* NbTeSe, sheet: rSCAN (remark: doubtful) work function φ 5.5 eV
* GeSc2Te4, sheet, -2.4% biaxial strain in its plane: rev-vdW-DF2 (remark: doubtful) work function φ 5.0 eV
* BiTaO2Se2, sheet: PBE (remark: doubtful) work function φ 5.6 eV
* WMo3Se12, sheet: HSE06 (remark: doubtful: this k-mesh is coarse for a metal) work function φ 5.1 eV
* Ta2PdS6, sheet: PBE work function φ 5.5 eV
* GeBiGaTe4, sheet, same cell size and shape as GeBiSbTe4: PBE (remark: doubtful) work function φ 5.1 eV
* TaAsCl, sheet, +3.2% uniaxial strain along a shortest lattice vector, other dimensions held: PBEsol (remark: doubtful) work function φ 5.2 eV
* NiFePBr, sheet, +0.8% uniaxial strain in its plane, at right angles to a shortest lattice vector: PBEsol (remark: doubtful) work function φ 4.8 eV
* HfTi2Se6, sheet: TPSS work function φ 5.2 eV
* ZrMo2S6, sheet, on the lattice of ZrSn2S6: vdW-DF-cx work function φ 6.1 eV
* Sn4S5Te2Se, sheet, -0.5% biaxial strain in its plane: LDA (remark: doubtful) work function φ 5.1 eV
* Sr2CuO2I2, sheet: PBEsol work function φ 6.1 eV
* Hf2Te3S3, sheet: PBE (remark: doubtful) work function φ 4.8 eV
* NbMoS3Se, sheet, +1.5% uniaxial strain along a shortest lattice vector: PBE (remark: doubtful) work function φ 6.0 eV
* HfSnSSe3, sheet: r2SCAN work function φ 6.1 eV
* TiSe2, sheet: PBEsol work function φ 5.3 eV
* TaSe2, sheet, uniaxial Δa/a_0 = -1.5%, with a the shortest lattice vector: LDA work function φ 5.6 eV
* PbHfNP, sheet: r2SCAN (remark: doubtful) work function φ 4.7 eV
* MoTe2, sheet: PBE work function φ 4.4 eV
* VS2, sheet: PBE work function φ 5.5 eV
* ReSSe, sheet: SCAN (remark: doubtful) work function φ 4.2 eV
* ZrMoSe4, sheet: PBE (remark: doubtful: the result may have an error that comes from the set-up or the analysis) work function φ 5.6 eV
* WMoTe4, sheet: r2SCAN work function φ 4.7 eV
* TaTe2, sheet: PBE work function φ 4.9 eV
* TiSnSe4, sheet, +4% biaxial strain in its plane: rSCAN work function φ 6.3 eV
* NbSe2, sheet, ε = +2% along the shortest lattice translation, zero transverse strain: WC work function φ 5.7 eV
* Hf2Te2P, sheet, same cell size and shape as Ti2Te2P: r2SCAN work function φ 4.8 eV
* TiSTe, sheet, +2% in-plane biaxial strain: PBEsol work function φ 5.0 eV
* YVS6, sheet, +1.2% in-plane biaxial strain: PBEsol (remark: doubtful) work function φ 5.8 eV
* HfVS4, sheet, uniaxial ΔL/L_0 = -0.8% along the in-plane direction orthogonal to a shortest lattice vector: PBE work function φ 5.9 eV
* FeCl2, sheet: WC work function φ 5.4 eV
* ZrPbS2Se2, sheet: PBEsol (remark: doubtful) work function φ 6.0 eV